Calculated properties

Q: What does r2SCAN+rVV10 give for ZrVSbO7 [P2/c, monoclinic]?
A: The volume is 13.6 A^3/atom.

Q: What does r2SCAN give for La2Mg3Ge3 [P63/mmc, hexagonal]?
A: The formation enthalpy is -0.68 eV per atom.

Task: estimate the r2SCAN result for Si3BN5 [R-3].
Answer: volume 10.0 A^3/atom

Q: What does r2SCAN give for FeScGaAlN4 [Cm, monoclinic]?
A: The ρ is 4.76 g/cm³, the energy above the convex hull of competing phases is 36 meV per atom, the E_coh per atom is 5.40 eV per atom and the DOS(EF) is 0.06 per eV per atom.

Q: What does r2SCAN+U give for TiNb2O5 [P1, triclinic]?
A: The formation enthalpy is -2.80 eV per atom.

Q: What does r2SCAN+rVV10 give for LaAuSe [Pnma, orthorhombic]?
A: The bulk modulus B is 74 GPa.

Task: estimate the r2SCAN+rVV10 result for Bi2SbSe5 [P2/c, monoclinic].
Answer: ρ 6.80 g/cm³ and DOS(EF) 0.01 per eV per atom

Task: estimate the r2SCAN+rVV10 result for a (10-11)-oriented CuPt-ordered InSb0.5As0.5 surface [R3m, rhombohedral].
Answer: E_surf 0.68 J m⁻²

Q: What does r2SCAN give for Cs3LiSr6Si16 [I-42d]?
A: The formation enthalpy is -0.19 eV per atom.

Q: What does r2SCAN+rVV10 give for ordered Hg0.5Cd0.5O [Pmma, orthorhombic]?
A: The bulk modulus B is 116 GPa.

Q: What does r2SCAN give for the (10-11) surface of Pt7Al3O6 [P-3m1]?
A: The E_surf is 1.60 J m⁻².

Task: estimate the r2SCAN result for Mg2TiNbO5N [P-1, triclinic].
Answer: bulk modulus B 170 GPa

Task: estimate the r2SCAN result for Na3Ba3GaAs4 [P63mc, hexagonal].
Answer: electronic dielectric permittivity εel (r2SCAN meta-GGA) 7.92

Task: estimate the r2SCAN result for molybdenum pentaboride [Pmma, orthorhombic] (treated as non-magnetic).
Answer: formation enthalpy -0.15 eV per atom

Q: What does PET-MAD, harmonic, on a structure that the potential relaxed and DFT didn't give for Pt3Zn5Sn2 [P-3m1]?
A: The lowest zone-center optical phonon frequency (MLIP, imaginary shown as negative) is 26 cm⁻¹, the ω_max(Γ) (MLIP, no LO-TO splitting) is 212 cm⁻¹, the minimum phonon frequency over cell-doubling q-points with a machine-learned interatomic potential (negative values denote imaginary frequencies) is 8 cm⁻¹, the most negative phonon frequency (MLIP, 0 if no imaginary modes) is 0 cm⁻¹, the highest phonon frequency from a machine-learned interatomic potential is 225 cm⁻¹ and the average vibrational frequency calculated with a machine-learned force field is 122 cm⁻¹.

Q: What does HSE06 give for V2AgZn4Ga [P4/mmm, tetragonal]?
A: The theoretical bandgap energy is 0.00 eV.

Task: estimate the r2SCAN+U+rVV10 result for BiNi3O6 [P-31c, trigonal].
Answer: ρ 7.49 g/cm³ and energy above the convex hull of competing phases 28 meV per atom

Q: What does r2SCAN give for Cs2Cr3Se4 [Cm, monoclinic] (remark: the magnetic order is undecided)?
A: The net magnetic moment μ is 0.00 μ_B/atom.

Task: estimate the r2SCAN result for ZrMn2FeIr4Ga2 [P4/mmm, tetragonal] (remark: the magnetic order is undecided).
Answer: largest site-resolved magnetic moment 3.64 μ_B, net magnetization 0.19 T, magnitude of the spin polarization at the Fermi level 11 % and ferromagnetic stabilization energy relative to the lowest competing magnetic order -41 meV per magnetic atom

Q: What does r2SCAN+rVV10 give for Cu4AuPO4 [P-1, triclinic]?
A: The ρ is 7.72 g/cm³, the energy above the convex hull of competing phases is 46 meV per atom, the E_coh per atom is 4.61 eV per atom and the DOS(EF) is 0.11 per eV per atom.

Task: estimate the r2SCAN result for V2GaSn [P4/mmm, tetragonal].
Answer: volume 16.8 A^3/atom

Task: estimate the r2SCAN+U result for La2CuGaO6 [R32].
Answer: volume 11.7 A^3/atom

Task: estimate the r2SCAN result for Ti5Si2O [C2/m] (remark: the magnetic order is undecided).
Answer: net magnetic moment μ 0.00 μ_B/atom

Q: What does r2SCAN+rVV10 give for Ag2PtSe3 [P-31m, trigonal] (treated as non-magnetic)?
A: The volume is 22.7 A^3/atom.